Calculated properties

We ran r2SCAN+rVV10//rev-vdW-DF2 on the decomposition of C2H4* to CH2CH* + H* over Al/Sc-terminated Al3Sc(111) in the presence of preadsorbed atomic nitrogen (13.8 atoms/nm²) (surface cell area 1.16 nm²) (remark: the same calculation in rev-vdW-DF2 missed its lab check on clean surfaces' barriers; the layer has a lower arrangement that the search missed; the barrier may be too high, as the path starts above the reactants' lowest state; the surface itself rearranges; counts from the reactant's rearranged layer; the top may be too high, as its layer is in a higher form than the reactant's; the layer is metastable) and found that its energy of the transition state relative to the gas-phase reactant is 0.01 eV and its energy of the transition state less that on the clean surface, both relative to the gas is 0.06 eV. When the reaction CCCC* → 2 C2* on Ru/Si-terminated CsCl-type RuSi(110) is calculated with harmonic transition-state theory on optB88-vdW//rev-vdW-DF2 (remark: the same calculation in rev-vdW-DF2 missed its lab check on barriers; the surface itself rearranges), the log10 of the forward rate constant in s⁻¹ (200 °C) is 1.3, the log10 of the forward rate constant in s⁻¹ (300 °C) is 3.3 and the log10 of the forward rate constant in s⁻¹ (400 °C) is 4.8. When Al-substituted polar orthorhombic HfO2 with Al on 6.25% of cation sites and 1.56% of the O sites vacant to compensate it ((001)-oriented film at -3% epitaxial strain, biaxial, one Hf30Al2O63 special quasirandom structure, uniform switching through the t-phase) is calculated with LDA (remark: not checked against measurements), the switching barrier is 80.3 meV per formula unit, the energy of the reversed state relative to the start, with the dopants left in place is 41.3 meV per formula unit and the spontaneous polarization (half the charge switched along c) is 56.3 μC/cm². When the reaction O-H* + hexyne → O-(hexyne·H)* (hexyne = 3-hexyne) on amorphous TiO2 film surface with an areal OH density of 4.1/nm² (1.46 nm² supercell) is calculated with optB88-vdW//r2SCAN+rVV10 (remark: r2SCAN+rVV10 missed its lab check on barriers; one patch of a glass that a learned potential made; the saddle may be that of another motion), the activation barrier (from the adsorbed state) is 0.96 eV and the transition-state energy (relative to the separated reactants) is -0.13 eV. When the gas-phase dissociation Hf(NMe2)2(OMe) → Hf(NMe2)(OMe) + NMe2 is calculated with ωB97M-V//ωB97X-D3(BJ) (remark: not checked against measurements), the bond dissociation energy at 0 K is 3.63 eV. We ran r2SCAN-D4//ωB97X-D3(BJ) on the gas-phase dissociation HfEtCl → HfEt + Cl (remark: not checked against measurements; the spin-orbit correction may lower a closed shell slightly too much) and found that its bond dissociation energy at 0 K is 5.40 eV. We ran r2SCAN-D4//ωB97X-D3(BJ) on gaseous V(OH)4⁻ (triplet, anion of: tetrahydroxovanadium) (remark: the singlet is spin-contaminated, so the true gap is probably about twice this) and found that its electronic energy of the singlet relative to the triplet is 0.60 eV. When the reaction O-H* + HfCp2Me2 → O-Hf(C5H5)2Me* + CH4 (HfCp2Me2 = bis(cyclopentadienyl)dimethylhafnium) at a full inhibitor layer of bis(dimethylamino)dimethylsilane (bound by SiMe2(NMe2)2 + H* → SiC4H12N* + C2H7N; 2.1 per nm²), less one molecule per cell, on amorphous SiO2 film surface with an areal OH density of 4.1/nm² (A = 1.45 nm², P = 10 Pa) is calculated with transition-state theory on ωB97M-V//r2SCAN+rVV10 (remark: not checked against measurements; one patch of a glass that a learned potential made; the reference layer relaxed to a lower form; the slab has a lower form; with estimated vibrations), the Arrhenius activation energy of the reaction from the adsorbed state (250 °C) is 0.81 eV, the log10 of the rate constant of the reaction from the adsorbed state in s⁻¹ (250 °C) is 4.5, the log10 of the reverse rate constant in s⁻¹ (250 °C) is -10.6, the Arrhenius activation energy of desorption of the gaseous product (250 °C) is 0.01 eV, the log10 of the rate constant of desorption of the gaseous product in s⁻¹ (250 °C) is 12.5 and the log10 of the reaction probability per collision (250 °C) is -5.1. When COOH* dissociation into CO* and OH* on Mo(110) is calculated with r2SCAN+rVV10//rev-vdW-DF2 (remark: the same calculation in rev-vdW-DF2 missed its lab check), the activation barrier from the adsorbed reactant is 0.44 eV. We ran r2SCAN+rVV10 on polar orthorhombic (Pca21) ZrO2 with Sr on 3.12% of the cation sites and compensating vacancies on 1.56% of the O sites ((001) film at 0% biaxial strain, one quasi-random Zr31SrO63 cell, uniform polarization reversal through the tetragonal structure) (remark: not checked against measurements) and found that its switching barrier is 38.9 meV per formula unit, its energy of the reversed state relative to the start, with the dopants left in place is 25.7 meV per formula unit and its spontaneous polarization (half the charge switched along c) is 48.1 μC/cm². When the gas-phase ion-pair formation e⁻ + InMe2(NEt2) → InMe(NEt2)⁺ + CH3⁻ + e⁻ is calculated with B2GP-PLYP-D3(BJ)//ωB97X-D3(BJ) (remark: not checked against measurements), the thermochemical threshold energy at 0 K is 8.34 eV. We ran PBEsol + dilute-defect thermodynamics on a Nb antisite on the Al site (NbAl) in tetragonal niobium trialuminide (Al3Nb) (#139) (Wyckoff position 2b (Al), D0_22 phase) (remark: not checked against measurements) and found that its effective formation energy at low temperature (stoichiometric crystal) is 1.75 eV. We ran PBE0-D3(BJ)//ωB97X-D3(BJ) on the gas-phase dissociative electron attachment e⁻ + AlCl2(StBu) → AlCl(StBu)⁻ + Cl (remark: not checked against measurements) and found that its thermochemical threshold energy at 0 K is 2.93 eV. When an N dangling bond (backed by two Si) near the interface of Si3N4 on Si(001) (1.6 Å into the amorphous Si3N4 from interface 1, total charge 0, reaction: N-H + H′2 → N-H′ + HH′) is calculated with HISS (remark: one path at one site in one model; an end point may not be fully relaxed; not checked against measurements), the reaction energy (final less initial state) is 0.00 eV. We ran RPBE + transition-state theory with r2SCAN vibrations on the lutetium adatom on a (001)-oriented, Lu/Si-terminated surface of CrB-structure LuSi (unreconstructed surface) (remark: the same calculation in r2SCAN missed its lab check on pure metals' adatoms; this ideal face wouldn't be stable in equilibrium) and found that its log10 of the defect's own diffusion coefficient in cm²/s at 300 °C (across [100]) is -13.8, its log10 of the surface mass-transport diffusivity δD in cm³/s at 100 °C (across [100], stoichiometric crystal) is -47.8, its log10 of the surface mass-transport diffusivity δD in cm³/s at 300 °C (across [100], stoichiometric crystal) is -34.3 and its log10 of the surface mass-transport diffusivity δD in cm³/s at 400 °C (across [100], stoichiometric crystal) is -30.6. When an O atom (bonded to 1 In, 1 Ga and 2 Zn; 3.81 Å from the defect) at interstitial H (charge -1; as a hydroxyl; nearest metals Zn at 2.3 Å, Zn at 2.5 Å, Zn at 2.7 Å, In at 2.7 Å and In at 2.8 Å) in amorphous 4:2:3 indium-gallium-zinc oxide is calculated with LAK on r2SCAN geometries (remark: such values missed their lab check; a learned potential made the glass; it may ionize in a larger cell; metals trap two of the electrons, and in HSE06 such forms are almost never as stable as charge +1), the quadrupole coupling C_Q of ¹⁷O is -1.79 MHz. When a C dangling bond (backed by three Si) near the interface of SiO2 on 4H-SiC(1-100) (1.4 Å into the 4H-SiC from interface 2) is calculated with TASK (remark: one site in one model; shallow levels aren't counted), the stable charge with the Fermi level at the VBM of 4H-SiC is 0.00 e and the stable charge with the Fermi level at the CBM of 4H-SiC is -1 e. We ran LAK on r2SCAN geometries on an In atom (bonded to 5 O; to 6 O without the defect; 2.53 Å from the defect) at an O vacancy holding two H (charge 0; as two H on metals; the missing O was bonded to 4 In; nearest metals In at 2.1 Å, In at 2.1 Å, In at 2.3 Å, In at 2.5 Å and In at 3.5 Å) in amorphous InZnO_x (In/Zn = 1/1) (remark: such values missed their lab check, which had only other elements; a learned potential made the glass; includes a lasting rearrangement of the glass) and found that its quadrupole coupling C_Q of ¹¹⁵In is -211 MHz. We ran B2GP-PLYP-D3(BJ)//ωB97X-D3(BJ) on the gas-phase dissociative electron attachment e⁻ + GaCl(OEt) → Ga(OEt) + Cl⁻ (remark: not checked against measurements) and found that its thermochemical threshold energy at 0 K is -1.37 eV. We ran RPBE//rev-vdW-DF2 on the splitting of surface-bound HCl into adsorbed chlorine and hydrogen atoms on Al-terminated CuAl2(001) in the θ phase and found that its activation barrier from the adsorbed reactant is 0.16 eV and its energy of the transition state relative to the gas-phase reactant is 0.10 eV. When a shorted FeCAP made of (111)-oriented Pca21 Hf0.5Zr0.5O2 and Ru(0001) electrodes (6 cation planes thick, ordered alloy, hcp Ru strained to fit the film, abrupt single-domain model, polarization counted from cubic fluorite, with W in place of all the outermost cations and 1 O added for each outermost cation at its top interface, polarized toward the top interface) is calculated with PBEsol on r2SCAN+rVV10 geometries (remark: not checked against measurements; the film became distorted at an interface), the shift of the top interface's electron barrier from the stoichiometric interface's is -0.54 eV. We ran PBE0-D3(BJ) on gaseous Rh(EtCp)(CO)2 and found that its dipole moment is 3.12 D, its HOMO energy is -5.94 eV, its theoretical HOMO-LUMO gap is 4.93 eV, its zero-point energy is 414.0 kJ/mol and its standard entropy at 298 K is 464 J/(mol K). We ran transition-state theory on r2SCAN+rVV10 on the reaction Si-O + H2O → Si-OH + H-O of one molecule with one Si-O bond in fluorosilicate glass (SiOF) with 7% F (modelled as Si36F8O68) (at one 1.63 Å bond picked for a low transition state and for a low product, with the attacked Si bonded to 4 O, and the leaving O to 2 Si at an angle of 123° to the bond) (remark: not checked against measurements; the glass is a bond-switching model; no tunnelling or back reaction) and found that its log10 of the prefactor in s⁻¹ (including the zero-point term, 900 °C) is 12.2. We ran rev-vdW-DF2 on (CH3)3CNH2 adsorbed on the (110) facet of tetragonal-phase MoSi2 terminated by molybdenum and silicon (remark: this method missed its lab check) and found that its adsorption energy (negative if bound) is -1.37 eV and its formation energy (against CH4(g), NH3(g) and H2(g)) is 1.23 eV. When TaCl4* dissociation to TaCl3* + Cl* over ε-TaN(10-11) with N termination is calculated with harmonic transition-state theory on RPBE//rev-vdW-DF2, the log10 of the forward rate constant in s⁻¹ (200 °C) is 10.9, the log10 of the forward rate constant in s⁻¹ (300 °C) is 11.2, the log10 of the forward rate constant in s⁻¹ (400 °C) is 11.4 and the log10 of the backward rate constant in s⁻¹ (300 °C, per site at unit coverages) is 3.8. We ran r2SCAN-D4//ωB97X-D3(BJ) on dissociative electron capture by gaseous SiH(SH) to form the SiH⁻ anion and neutral SH (remark: not checked against measurements) and found that its thermochemical threshold energy at 0 K is 2.34 eV. We ran PBEsol + Boltzmann transport with a constant mean free path on NaSn5 (P-421m) (r2SCAN structure) (remark: the same calculation in r2SCAN missed its lab check; so anisotropic that a polycrystal's value can lie far from the mean) and found that its ordinary weak-field Hall coefficient at 295 K (negative if electron-like) (field along a) is -16.9 ×10⁻¹⁰ m³/C, its ordinary weak-field Hall coefficient at 295 K (negative if electron-like) (field along c) is -0.257 ×10⁻¹⁰ m³/C and its ordinary weak-field Hall coefficient at 295 K (negative if electron-like) (averaged over directions) is -11.4 ×10⁻¹⁰ m³/C. We ran r2SCAN+rVV10 on a short-circuited Mo(110)/HfO2(001)/Mo(110) capacitor with a monoclinic (P21/c) film (8 cation planes thick, clamped to the polar phase's lattice, twofold axis a along the polar phase's long axis, bcc Mo strained to fit the film, abrupt single-domain model) (remark: not checked against measurements) and found that its energy relative to the same capacitor with a polar film is -14 meV per formula unit and its part of the energy relative to the polar capacitor that comes from the two interfaces and the field is 0.25 J/m². When an As-on-Zn substitution (AsZn) in rhombohedral indium gallium zinc oxide (ZnInGaO4) (#160) (ordered host, defect charge +3, defect density 1E20/cm³, carrier scattering of phonons omitted, direction-averaged) is calculated with HSE06 (partly with r2SCAN force constants) + T-matrix and Boltzmann transport (remark: the same calculation in r2SCAN missed its lab check on dopants that give free carriers; the defect's scattering is probably a little low; the real, disordered material conducts heat much less well; probably a little high, from the phonon mesh), the reduction of the lattice thermal conductivity at 300 K is 32 % and the added thermal resistivity at 300 K is 19 m K/kW. We ran unimolecular rate theory on r2SCAN-D4//PBE0-D3(BJ) on gaseous cyclo[C(CHCH2)CHCHCHCHCH] (partial pressure 10 Pa in 100 Pa of N2) (remark: the same calculation in ωB97M-V missed its lab check on main-group rates; faster routes may be missing) and found that its log10 of an upper bound on the total one-step unimolecular decomposition rate in s⁻¹ (100 °C) is -39.4, its log10 of an upper bound on the total one-step unimolecular decomposition rate in s⁻¹ (200 °C) is -27.5, its log10 of an upper bound on the total one-step unimolecular decomposition rate in s⁻¹ (300 °C) is -19.7 and its log10 of an upper bound on the total one-step unimolecular decomposition rate in s⁻¹ (400 °C) is -14.2. We ran r2SCAN on Si (Fd-3m) with N on 1.56% of the Si sites (7.7×10²⁰ cm⁻³) (periodic array of neutral dopants, at the undoped r2SCAN lattice, site symmetry 3m, no spin-orbit coupling) (remark: not checked against measurements; another form is close in energy, and other methods may prefer it) and found that its magnetic moment per dopant is 1 μB, its magnetic moment on N is 0.06 μB and its magnetic moment on N's neighbors is 0.23 μB. When H bound to the N vacancy in cubic hafnium mononitride (HfN) (#225) (hydrogen with 6 Hf in its first coordination shell) is calculated with r2SCAN (remark: rough, from a coarse k-mesh), the relaxation volume is -0.1 Å³.